Formula & Symmetry & Theory & Result & experiment \\
\hline
Cs2KTlBi2 & Ibam, orthorhombic & r²SCAN+rVV10 & energy above the convex hull 3 meV/atom; energy of cohesion 2.12 eV/atom; theoretical density 5.72 g cm⁻³; spin-orbit-corrected formation energy per atom -0.487 eV/atom & - \\
L12 Pt3In & Pm-3m, cubic & r²SCAN & Pt 5d projected DOS at the Fermi level (states/eV per Pt atom) 0.87; In 5s projected DOS at the Fermi level (states/eV per In atom) 0.17; In 5p projected DOS at the Fermi level (states/eV per In atom) 0.10 & - \\
Cd2NiPaO6 & C2/m, monoclinic & r²SCAN+U & effective hole mass along a direction tilted 5° from the normal to the b–c plane 0.50 m_e; m_h at 5° to [001] 3.0 m_e; effective mass of holes in the b direction 3.2 m_e & - \\
La3IrGa3Si2 & P-62m, hexagonal & r²SCAN & absorption cross section per particle volume (C_abs/V) for a small sphere immersed in water, 400 to 700 nm 10 μm²/μm³; absorption cross section per particle volume (C_abs/V) for a small sphere immersed in water, 700 to 1350 nm 3.1 μm²/μm³ & - \\
C7H4INO4 & P21/c, monoclinic & r²SCAN+rVV10 & number of electrons in occupied 2p states per N atom 1.8; N 2p-band center vs. VBM (occupied states) -8.16 eV; number of electrons in occupied 5p states per I atom 4.9; I 5p-band center vs. VBM (occupied states) -1.47 eV & - \\
CsPbBr2Cl & Cmcm, orthorhombic & HSE06 & calculated energy band gap 3.84 eV & CsPbBr2Cl (phase not stated): band gap = 2.57 eV (polycrystal) \\
YZn9Al2 & I41/amd, tetragonal & r²SCAN & average Bader charge of Y 1.67 e; average Bader charge of Zn -0.40 e; average Bader charge of Al 0.95 e & - \\
BaAuF6 & P-1, triclinic & r²SCAN & volume 14.7 Å³ per atom & - \\